Computed values

With r2SCAN, we obtain for MnNb2O7 in Cm a magnetization M of 0.1 μB per atom.